First-principles data

NH2-covered α-cristobalite SiO2(101) (coverage 4.9 nm⁻²), reaction N-H* + SiH(NMe2)3 → N-SiH(NMe2)2* + HNMe2 (first ligand exchange), 1.63 nm² cell | transition-state theory on HSE06-D3(BJ)//r2SCAN+rVV10 (remark: r2SCAN+rVV10 missed its lab check on barriers; the surface is metastable, as it has a lower form) | log10 of the rate constant (s⁻¹) for reaction from the adsorbed state at 100 °C -8.5 | log10 of the rate constant (s⁻¹) for reaction from the adsorbed state at 200 °C -4.2 | log10 of the rate constant (s⁻¹) for reaction from the adsorbed state at 300 °C -1.4 | log10 of the rate constant (s⁻¹) for reaction from the adsorbed state at 400 °C 0.5
hydroxylated α-Al2O3 (0001) with a bridging OH density of 15.3 nm⁻², reaction O-H* + Al(iBu)3 → O-Al(iBu)2* + isobutane (first ligand exchange), 1.37 nm² cell | transition-state theory on rev-vdW-DF2//r2SCAN+rVV10 (remark: r2SCAN+rVV10 missed its lab check on barriers) | log10 of the rate constant (s⁻¹) for reaction from the adsorbed state at 100 °C 3.7 | log10 of the rate constant (s⁻¹) for reaction from the adsorbed state at 200 °C 5.7 | log10 of the rate constant (s⁻¹) for reaction from the adsorbed state at 300 °C 7.0 | log10 of the rate constant (s⁻¹) for reaction from the adsorbed state at 400 °C 7.9
2×1 reconstructed (001) surface of 3C-SiC covered with H, reaction NH2(g) + H* → NH3(g) (abstraction by a radical) at a surface Si atom, 1.52 nm² cell | transition-state theory on HSE06-D3(BJ)//r2SCAN+rVV10 (remark: r2SCAN+rVV10 missed its lab check on barriers; a higher saddle may lie on the way; an electron probably moves on adsorption; its electronic state is in doubt; other bonds change too; the surface has already gained unpaired spins) | log10 of the rate constant in s⁻¹ from the adsorbed state at 1100 °C 9.7 | log10 of the rate constant in s⁻¹ from the adsorbed state at 1350 °C 10.7 | log10 of the rate constant in s⁻¹ from the adsorbed state at 1600 °C 11.5
bare Al(111) facet, reaction OH* → O* + H* (ligand's decomposition on a metal; following H2O → OH* + H), 1.10 nm² cell | transition-state theory on RPBE//r2SCAN+rVV10 (remark: not checked against measurements) | log10(k/s⁻¹) at 100 °C 2.9 | log10(k/s⁻¹) at 200 °C 5.0 | log10(k/s⁻¹) at 300 °C 6.4 | log10(k/s⁻¹) at 400 °C 7.4
β-Si3N4(0001) with 6.0 NH2 and 6.0 NH per nm², reaction N-H* + Sn(tBu)(NMe2)3 → N-Sn(tBu)(NMe2)2* + HNMe2 (first ligand exchange), 1.50 nm² cell | transition-state theory on HSE06-D3(BJ)//r2SCAN+rVV10 (remark: r2SCAN+rVV10 missed its lab check on barriers) | log10 of the rate constant (s⁻¹) for reaction from the adsorbed state at 100 °C -3.6 | log10 of the rate constant (s⁻¹) for reaction from the adsorbed state at 200 °C -0.1 | log10 of the rate constant (s⁻¹) for reaction from the adsorbed state at 300 °C 2.2 | log10 of the rate constant (s⁻¹) for reaction from the adsorbed state at 400 °C 3.8
Si0.5Ge0.5(100)-(2×1), with one Cl on each dimer atom, etch step (*Si)SiCl3 + *Ge-Cl → *Si-*Ge + SiCl4(g), where the two that stay were already bonded before the step (SiCl4 leaving, with a neighbour's Cl; once the site has reacted with 2 HCl), at the Si that starts bonded to Cl at 2.04, Cl at 2.04, Cl at 2.04 and Si at 2.38 Å, whose 2.38 Å bond breaks, 1.22 nm² cell | transition-state theory on HSE06-D3(BJ)//r2SCAN+rVV10 with a ωB97M-V cluster correction (remark: r2SCAN+rVV10 missed its lab check on barriers; includes the strain of a crowded layer; one random arrangement of the alloy) | log10 of the barrier-crossing rate constant in s⁻¹ at 25 °C -11.8 | log10 of the barrier-crossing rate constant in s⁻¹ at 250 °C -1.0 | log10 of the barrier-crossing rate constant in s⁻¹ at 600 °C 4.7
(OH + H)/Ge(100)-(2×1) (one pair on each dimer, every OH on the same side of the row), etch step (*Ge)2(*GeH)Ge(OH) + HF(g) + H2O(g) → (*Ge)2GeF(OH) + *GeH2 + H2O(g) (HF breaking the Ge-Ge dimer bond, with H2O as the proton's relay), at the Ge that starts bonded to O at 1.80, Ge at 2.44, Ge at 2.45 and Ge at 2.51 Å, whose 2.51 Å bond breaks, 1.28 nm² cell | transition-state theory on HSE06-D3(BJ)//r2SCAN+rVV10 (remark: r2SCAN+rVV10 missed its lab check on barriers; a higher saddle may lie on the way) | log10 of the rate constant in s⁻¹ for reaction from the adsorbed state at 25 °C -22.6 | log10 of the rate constant in s⁻¹ for reaction from the adsorbed state at 250 °C -7.0 | log10 of the rate constant in s⁻¹ for reaction from the adsorbed state at 600 °C 1.4
adsorbate-free m-ZrO2(001), etch step PF3(g) → F (on 2 Zr) + PF2 (on 1 O and 1 Zr), with the surface's Zr-O parted (PF3 breaking its P-F bond), 1.07 nm² cell | transition-state theory on HSE06-D3(BJ)//r2SCAN+rVV10 (remark: not checked against measurements; the surface is metastable, as it has a lower form) | log10 of the rate constant (s⁻¹) from the adsorbed state at 25 °C 11.5 | log10 of the rate constant (s⁻¹) from the adsorbed state at 250 °C 11.8 | log10 of the rate constant (s⁻¹) from the adsorbed state at 600 °C 12.0
otherwise clean GaAs(111)A 2×2 surface, reaction C(CH3)3* → H* + CH2C(CH3)2(g) (β-hydride elimination; the group's β H atom goes to a surface As atom that is bonded to its site) at two bonded surface atoms (Ga-C(CH3)3 and bare As), 1.66 nm² cell | transition-state theory on RPBE//r2SCAN+rVV10 (remark: not checked against measurements) | log10(k/s⁻¹) at 400 °C -2.1 | log10(k/s⁻¹) at 550 °C 0.7 | log10(k/s⁻¹) at 700 °C 2.6
bare wurtzite ZnO(10-10), reaction GaMe3 → GaMe2* + Me* (dissociative adsorption), 1.34 nm² cell | transition-state theory on RPBE//r2SCAN+rVV10 (remark: r2SCAN+rVV10 missed its lab check on barriers; a lower path may exist) | log10 of the rate constant in s⁻¹ from the adsorbed state at 100 °C 5.2 | log10 of the rate constant in s⁻¹ from the adsorbed state at 200 °C 6.8 | log10 of the rate constant in s⁻¹ from the adsorbed state at 300 °C 7.8 | log10 of the rate constant in s⁻¹ from the adsorbed state at 400 °C 8.5
otherwise clean GaSb(110), reaction AsH2* + H* → AsH* + H2(g) (elimination from an adsorbed fragment; the group's H leaves with the other site's H) at two bonded surface atoms (Ga-AsH2 and Sb-H), 1.58 nm² cell | transition-state theory on RPBE//r2SCAN+rVV10 (remark: not checked against measurements) | log10(k/s⁻¹) at 400 °C 3.0 | log10(k/s⁻¹) at 550 °C 4.6 | log10(k/s⁻¹) at 700 °C 5.8
β-ZrF4(100) decorated with a single ZrF4 unit, ligand transfer F* + AlCl(CH3)2 → Cl* + AlF(CH3)2, which hands Cl to the added Zr atom (originally bonded to 6 F), 1.54 nm² cell | transition-state theory on r2SCAN+rVV10 (remark: this method missed its lab check on barriers; a higher saddle may lie on the way; a lower path may exist; the products lie above the transition state; the saddle may be that of another motion) | log10 of the rate constant (s⁻¹) from the adsorbed state at 150 °C 7.9 | log10 of the rate constant (s⁻¹) from the adsorbed state at 250 °C 8.9 | log10 of the rate constant (s⁻¹) from the adsorbed state at 350 °C 9.5
clean (10-10) face of InN, reaction AlCl3(g) → AlCl2* + Cl* (dissociative adsorption; AlCl2 goes to the N atom and Cl to the In atom) at two top atoms that face each other across a trough (bare In and bare N), 1.61 nm² cell | transition-state theory on rev-vdW-DF2//r2SCAN+rVV10 (remark: r2SCAN+rVV10 missed its lab check on barriers) | log10 of the rate constant in s⁻¹ from the adsorbed state at 400 °C 9.5 | log10 of the rate constant in s⁻¹ from the adsorbed state at 550 °C 10.0 | log10 of the rate constant in s⁻¹ from the adsorbed state at 700 °C 10.3
bare Re(0001), reaction N2H4 → NHNH2* + H* (dissociative adsorption), 1.05 nm² cell | transition-state theory on rev-vdW-DF2//r2SCAN+rVV10 (remark: r2SCAN+rVV10 missed its lab check on barriers) | log10 of the rate constant in s⁻¹ from the adsorbed state at 100 °C 5.0 | log10 of the rate constant in s⁻¹ from the adsorbed state at 200 °C 6.7 | log10 of the rate constant in s⁻¹ from the adsorbed state at 300 °C 7.9 | log10 of the rate constant in s⁻¹ from the adsorbed state at 400 °C 8.7
TiN(111) surface with every next-layer N site occupied by NH, reaction N-TiCl3* + N2H4 → N-TiCl2(NHNH2)* + HCl (co-reactant's ligand exchange; following N-H* + TiCl4 → N-TiCl3* + HCl; the grafted Ti is bonded to one N and two NH of the surface), 0.93 nm² cell | transition-state theory on rev-vdW-DF2//r2SCAN+rVV10 (remark: r2SCAN+rVV10 missed its lab check on barriers; the products lie above the transition state) | log10 of the rate constant in s⁻¹ from the adsorbed state at 400 °C 2.7
bare RuO2(110) surface, reaction ZnEt2 → ZnEt* + Et* (dissociative adsorption), 1.18 nm² cell | transition-state theory on rev-vdW-DF2//r2SCAN+rVV10 (remark: r2SCAN+rVV10 missed its lab check on barriers; a lower path may exist; its electronic state is in doubt; r2SCAN+rVV10's magnetism here may be an artefact) | log10 of the rate constant in s⁻¹ from the adsorbed state at 100 °C 9.1 | log10 of the rate constant in s⁻¹ from the adsorbed state at 200 °C 9.7 | log10 of the rate constant in s⁻¹ from the adsorbed state at 300 °C 10.0 | log10 of the rate constant in s⁻¹ from the adsorbed state at 400 °C 10.3
Si(100)-(2×1):OH,H (1 OH + 1 H per dimer, all OH on one side of the row), reaction O-H* + O-SiH3* → (O)2SiH2* + H2 (later ligand exchange; following O-H* + SiH3(NiPr2) → O-SiH3* + HNiPr2; the grafted Si is bonded to one O of the surface), 1.18 nm² cell | transition-state theory on r2SCAN+rVV10 (remark: this method missed its lab check on barriers; may be largely strain) | log10 of the barrier-crossing rate constant (k in s⁻¹) at 100 °C -9.0 | log10 of the barrier-crossing rate constant (k in s⁻¹) at 200 °C -4.8 | log10 of the barrier-crossing rate constant (k in s⁻¹) at 300 °C -2.0 | log10 of the barrier-crossing rate constant (k in s⁻¹) at 400 °C -0.1
otherwise clean InAs(110), reaction CH3* + H* → CH4(g) (recombinative desorption) at two bonded surface atoms (In-CH3 and As-H), 1.57 nm² cell | transition-state theory on ωB97M-V//r2SCAN+rVV10 (remark: r2SCAN+rVV10 missed its lab check on barriers) | log10(k/s⁻¹) at 400 °C -0.2 | log10(k/s⁻¹) at 550 °C 2.2 | log10(k/s⁻¹) at 700 °C 3.9
hydroxylated β-Ga2O3(010), with 5.8 terminal OH and 5.8 bridging OH per nm², reaction O-H* + Ga(iPr)3 → O-Ga(iPr)2* + C3H8 (first ligand exchange), 1.37 nm² cell | transition-state theory on r2SCAN+rVV10 (remark: this method missed its lab check on barriers) | log10 of the rate constant in s⁻¹ from the adsorbed state at 100 °C 2.6 | log10 of the rate constant in s⁻¹ from the adsorbed state at 200 °C 4.8 | log10 of the rate constant in s⁻¹ from the adsorbed state at 300 °C 6.3 | log10 of the rate constant in s⁻¹ from the adsorbed state at 400 °C 7.3
bare Co(0001) facet, reaction Ti(NMe2)3* → Ti(NMe2)2* + NMe2* (further dissociation; following Ti(NMe2)4 → Ti(NMe2)3* + NMe2*; the grafted Ti is bonded to three Co of the surface), 0.84 nm² cell | transition-state theory on r2SCAN+rVV10 (remark: not checked against measurements) | log10(k/s⁻¹) at 100 °C -4.4 | log10(k/s⁻¹) at 200 °C -0.9 | log10(k/s⁻¹) at 300 °C 1.4 | log10(k/s⁻¹) at 400 °C 3.0
bare Pt(111) facet, reaction Me* → CH2* + H* (ligand's decomposition on a metal; following CH4 → Me* + H), 1.07 nm² cell | transition-state theory on rev-vdW-DF2//r2SCAN+rVV10 (remark: its electronic state is in doubt) | log10(k/s⁻¹) at 100 °C 3.1 | log10(k/s⁻¹) at 200 °C 5.0 | log10(k/s⁻¹) at 300 °C 6.2 | log10(k/s⁻¹) at 400 °C 7.0
ScF3(100) (6-fold coordinated site), ligand transfer F* + AlCl(CH3)2 → CH3* + AlFCl(CH3), which hands CH3 to a top Sc atom (originally bonded to 6 F), 1.62 nm² cell | transition-state theory on ωB97M-V//r2SCAN+rVV10 (remark: r2SCAN+rVV10 missed its lab check on barriers; a higher saddle may lie on the way; the products lie above the transition state) | log10(k [s⁻¹]) from the initial minimum at 150 °C 4.9 | log10(k [s⁻¹]) from the initial minimum at 250 °C 6.4 | log10(k [s⁻¹]) from the initial minimum at 350 °C 7.4
monoclinic HfO2(-111) with hydroxyl coverages of 2.3 OH/nm² (terminal) and 2.3 OH/nm² (bridging), reaction O-H* + HfCl4 → O-HfCl3* + HCl (first ligand exchange), 1.31 nm² cell | transition-state theory on rev-vdW-DF2//r2SCAN+rVV10 (remark: r2SCAN+rVV10 missed its lab check on barriers; other bonds change too) | log10 of the rate constant in s⁻¹ from the adsorbed state at 100 °C 0.2 | log10 of the rate constant in s⁻¹ from the adsorbed state at 200 °C 2.9 | log10 of the rate constant in s⁻¹ from the adsorbed state at 300 °C 4.6 | log10 of the rate constant in s⁻¹ from the adsorbed state at 400 °C 5.8
clean (111)A surface of InP with 2×2 reconstruction, reaction GaCl3(g) → GaCl2* + Cl* (dissociative adsorption; GaCl2 goes to the P atom and Cl to the In atom) at two bonded surface atoms (bare In and bare P), 1.80 nm² cell | transition-state theory on RPBE//r2SCAN+rVV10 (remark: r2SCAN+rVV10 missed its lab check on barriers) | log10 of the rate constant in s⁻¹ from the adsorbed state at 400 °C 11.0 | log10 of the rate constant in s⁻¹ from the adsorbed state at 550 °C 11.3 | log10 of the rate constant in s⁻¹ from the adsorbed state at 700 °C 11.4
Ta(110) with its terrace covered by 0.8 F per nm², etch step *TaO + *F → TaOF(g) (the Ta is an adatom, and takes F from the terrace), 1.23 nm² cell | transition-state theory on rev-vdW-DF2//r2SCAN+rVV10 (remark: not checked against measurements; a higher saddle may lie on the way; its electronic state is in doubt; the products lie above the transition state) | log10(k/s⁻¹) for barrier crossing at 25 °C 7.5 | log10(k/s⁻¹) for barrier crossing at 250 °C 9.6 | log10(k/s⁻¹) for barrier crossing at 600 °C 10.7
bare bixbyite Y2O3(111) surface, ligand transfer O* + PCl3 → O-PCl2* + Cl*, which hands Cl to a top Y atom (originally bonded to 5 O), 1.94 nm² cell | transition-state theory on ωB97M-V//r2SCAN+rVV10 (remark: not checked against measurements; a barrierless path may exist; a lower path may exist; the ligand ends on another atom) | log10 of the rate constant (s⁻¹) from the adsorbed state at 150 °C 10.5 | log10 of the rate constant (s⁻¹) from the adsorbed state at 250 °C 10.9 | log10 of the rate constant (s⁻¹) from the adsorbed state at 350 °C 11.2
hydroxylated anatase TiO2(001), with 4.7 terminal OH per nm², reaction O-Ti(NMe2)3* + O3 → O-Ti(NMe2)2(NMeCH2-OOOH)* (oxidant's insertion; following O-H* + Ti(NMe2)4 → O-Ti(NMe2)3* + HNMe2; the grafted Ti is bonded to one O of the surface), 1.28 nm² cell | transition-state theory on r2SCAN+rVV10 (remark: not checked against measurements; an electron probably moves on adsorption; one determinant describes ozone poorly; the starting surface has a lower form; the surface has already gained unpaired spins) | log10 of the rate constant in s⁻¹ from the adsorbed state at 100 °C 7.3 | log10 of the rate constant in s⁻¹ from the adsorbed state at 200 °C 8.4 | log10 of the rate constant in s⁻¹ from the adsorbed state at 300 °C 9.2 | log10 of the rate constant in s⁻¹ from the adsorbed state at 400 °C 9.8